Simulation summary

- Co4Ga3Ti (#47): PBEsol density of states N(E) averaged over approximately EF ± 0.2 eV 0.495 states/eV per atom